Simulation summary

* IrPd₃Y₄ (Pmm2): r2SCAN enthalpy of formation -0.9 eV/atom
* B₂CoMnY (I4̄m2): r2SCAN enthalpy of formation -0.4 eV/atom
* BiGaSe (P3m1): r2SCAN+rVV10 enthalpy of formation -0.4 eV/atom
* IrLa₄Pt₂ (C2/m): r2SCAN enthalpy of formation -1.0 eV/atom
* B₂BaLi₄N₄ (P1̄): r2SCAN enthalpy of formation -1.1 eV/atom
* CuHf₅Ru₄ (P4/mmm): r2SCAN enthalpy of formation -0.7 eV/atom
* B₆Nb₂Ti₂V (Cmmm): r2SCAN enthalpy of formation -0.9 eV/atom
* Ba3WO6 (P21/c): r2SCAN enthalpy of formation -2.9 eV/atom
* MoCr2Si (Ama2): r2SCAN enthalpy of formation -0.2 eV/atom
* ClH₄NO (P2₁/c): r2SCAN+rVV10 enthalpy of formation -0.6 eV/atom; vs observed: formation enthalpy -74 kcal/mol, or -0.458 eV/atom (solid, 298 K)
* Br₅Rb₂Tl₂ (Ima2): r2SCAN+rVV10 enthalpy of formation -1.3 eV/atom
* K3Au3Sb2 (R-3m): r2SCAN+rVV10 enthalpy of formation -0.5 eV/atom